Calculated properties

Crystal & Symmetry & System & measured & Method & Remark & Result \\
\hline
dibarium nitride(11-20) & R-3m, No. 166 & t$_{film}$ = 10.1 Å & - & DFT-PBE & - & D(E) averaged from about 0.2 eV below to about 0.2 eV above E$_{F}$ 0.451 states/eV per atom \\
γ-triphosphorus pentanitride(100) & - & t$_{film}$ = 6.5 Å & - & DFT (LDA) & - & workfunction 6.78 eV \\
PdRu$_{3}$(111) & Pm-3m, No. 221 & t$_{film}$ = 17.5 Å & - & r²SCAN+rVV10 & - & workfunction 5.13 eV \\
Mg$_{3}$CdZn$_{2}$O$_{6}$ & P1, No. 1 & - & - & HSE06@PBE & - & calculated band gap E$_{g}$ 3.16 eV \\
hexagonal Na3Bi & P63/mmc & (0001) surface, 11.2 Å film & - & DFT (LDA) & doubtful: it includes the strain energy of another functional's geometry & surface energy per unit area 0.42 J m⁻² \\
rock-salt hafnium nitride(001) & - & t$_{film}$ = 6.8 Å & HfN (Fm-3m): work function = 3.7 eV & DFT-PBE & - & workfunction 2.29 eV \\
CrGaS2Br2 & Pmm2 & sheet, 2 layers & - & DFT-PBE & doubtful & EA 5.63 eV \\
SiGe5N8 & Pm & neutral Ge vacancy (site 3 of 5), 28-atom cell & - & r²SCAN+rVV10 & - & calculated widest band gap in the vicinity of the Fermi level 1.216 eV; calculated energy of the lowest unoccupied state relative to the highest occupied state 0.476 eV \\
ferroelectric orthorhombic zirconia(010) & - & t$_{film}$ = 5.1 Å & ZrO2 (phase not stated): electron affinity = 2.5 eV & DFT (LDA) & - & EA 4.11 eV \\
ordered W$_{0.5}$Mo$_{0.5}$ & Imma, No. 74 & - & - & DFT-PBE & - & D(E) averaged from about 0.2 eV below to about 0.2 eV above E$_{F}$ 0.514 states/eV per atom; mean Fermi velocity ⟨v$_{F}$⟩ 7.568 10⁵ m/s \\
WMo$_{2}$S$_{3}$Se$_{3}$ & Cm, No. 8 & 2D sheet, N = 2 layers & - & DFT-PBEsol & doubtful & EA 3.84 eV \\
CuAgInSn(11-20) & P3m1, No. 156 & t$_{film}$ = 8.5 Å & - & DFT-PBEsol & - & surface energy per unit area 0.54 J m⁻² \\
PdAl$_{2}$ & Fm-3m, No. 225 & - & - & PET-MAD-S 1.6 (machine-learned potential) & - & formation energy -0.62 eV atom⁻¹ \\
ScSiGeNbO$_{8}$ & I-4m2, No. 119 & - & - & DFT-PBEsol & - & elastic stiffness coefficient c$_{33}$ 444.9 GPa; elastic stiffness coefficient c$_{44}$ 93.87 GPa; highest Γ-point phonon frequency of the simulation cell 1004 cm^-1; ΔE$_{mix}$ vs. I-4m2 ScSi$_{2}$NbO$_{8}$ and I-4m2 ScGe$_{2}$NbO$_{8}$ 5.275 meV atom⁻¹; ν$_{H}$ 0.309; longitudinal wave velocity of the polycrystalline aggregate 8.494 km s⁻¹ \\
ordered ZnS$_{0.5}$Se$_{0.5}$ & Pmn2$_{1}$, No. 31 & point defect As$_{\mathrm{S}}$, 12.5% As doping & - & DFT-PBE & - & lattice parameter a 3.962 angstrom; unit-cell parameter b 7.916 angstrom; unit cell dimension c 5.590 angstrom; average of the 4 shortest interatomic distances from the doping site 2.412 angstrom; ΔV$_{atom}$/V$_{atom}$ 0.751 % \\
ordered YGa$_{0.5}$Al$_{0.5}$O$_{3}$ & R3, No. 146 & point defect In$_{\mathrm{Y}}$ (site 1 of 2), substituted fraction x = 1/8 & - & HSE06@PBE & - & calculated widest band gap in the vicinity of the Fermi level 5.406 eV; calculated energy of the lowest unoccupied state relative to the highest occupied state 5.406 eV \\
Ti$_{3}$NbN$_{4}$ & I4/mmm, No. 139 & - & - & PET-OMat-S (machine-learned potential) & - & lowest ω$_{opt}$(Γ) (< 0 if imaginary) 65.82 cm^-1 \\
BaMg$_{2}$Zn$_{2}$Si$_{3}$ & P-4m2, No. 115 & - & - & DFT-PBEsol & - & lattice parameter a 4.453 angstrom; unit cell dimension c 8.155 angstrom \\
ordered In$_{0.25}$Ga$_{0.5}$Al$_{0.25}$As & Pm, No. 6 & neutral point defect V$_{\mathrm{As}}$ (next to 3 Ga and 1 In), 32-atom host supercell & - & DFT-HSE06 & - & calculated energy of the lowest unoccupied state relative to the highest occupied state 0.000 eV; highest spin magnetic moment among all atomic sites 0.073 Bohr magnetons \\
WMoSe2Te2 & P-6m2 & under +1.2% of biaxial strain in the (0001) plane & - & rSCAN & - & calculated widest band gap in the vicinity of the Fermi level 0.714 eV; calculated energy of the lowest unoccupied state relative to the highest occupied state 0.714 eV \\
ordered GeS$_{0.5}$Se$_{0.5}$ & P2$_{1}$/m, No. 11 & 2D sheet, N = 2 layers & - & DFT (LDA) & - & m$_{e}$* 0.24 mₑ \\
3R-molybdenum diselenide & - & 2D sheet, N = 5 layers & - & PBE+D3(BJ) & doubtful & IP 4.69 eV \\
Ti$_{6}$AlSiC$_{4}$ & P-6m2, No. 187 & neutral point defect V$_{\mathrm{Al}}$, relative to the pure elements, supercell of 48 atoms & - & DFT-r2SCAN & - & E$_{f}$ 3.07 eV \\
MoCrSiGe(001) & P2$_{1}$, No. 4 & t$_{film}$ = 14.5 Å & - & DFT-PBEsol & - & net magnetic moment μ 0.33 Bohr magnetons per atom \\